Computed values

| Formula | Space group | System | Method | Result | observed |
|---|---|---|---|---|---|
| Sc₂Ir₃AuZn₂ | P4/mmm | - | PBEsol | room-temperature resistivity 8.4 μΩ cm | - |
| LiMgPtGe | F4̄3m | wavelength: 633, thickness: 10 | PBEsol, from the optical spectrum | plasma frequency ωp of the free electrons 6.26 eV | - |
| CaSiF6 | R-3 | - | r²SCAN+U | heat of formation -3.79 eV atom⁻¹ | CaSiF6 (tetragonal): formation enthalpy = -2824 kJ/mol (298.15 K) |
| PbBr₂ | Fm3̄m | - | r²SCAN+rVV10 | magnetization M 0.00 μB per atom | - |